DFT results

TASK predicts that Al_Zr near the a-ZrO2/a-Al2O3 interface (z = 1.3 Å into a-ZrO2 (z = 0 at interface 1), bonding neighbors: 7 O) (remark: one site in one model; shallow levels aren't counted) has a stable charge with the Fermi level at the VBM of amorphous ZrO2 of 2 e and a stable charge with the Fermi level at the CBM of amorphous ZrO2 of -1 e.